At the r2SCAN on r2SCAN+rVV10 geometries level, intact adsorbed SiH2(NEt2)2 on α-cristobalite SiO2(101) with 4.9 single silanols per nm² (coverage 0.61 per nm²) shows a change in vacuum level on adsorption (after minus before) of -0.86 eV.